Computed values

At the r²SCAN+rVV10 level, a free-standing (001) film of 6 cation layers cut from polar orthorhombic (Pca21) HfO2 (polar axis c, 1×2 cell, with 2 × (OH⁻ added on the positive face and H⁺ added on the negative face), doped with 1 Al for Hf and 1 F for O per 52 Å² cell, dopants in the outermost cation layer at the polarization's negative face) (remark: not checked against measurements) shows a solution energy (taking up corundum and HF and giving off monoclinic HfO2 and H2O) of -1.660 eV per Al.
At the r²SCAN on r²SCAN+rVV10 geometries level, a freestanding (-111)-oriented monoclinic ZrO2 (P21/c) thin film with a thickness of 6 cation layers (bare, doped with 2 Al for Zr and 1 O vacancy per 44 Å² cell, dopants in the outermost cation layer) (remark: not checked against measurements) shows an Al incorporation energy with corundum as the source and monoclinic ZrO2 as the sink of 0.870 eV per Al and a change in vacuum-level offset upon doping (face nearer the dopants minus far face) of 0.11 eV.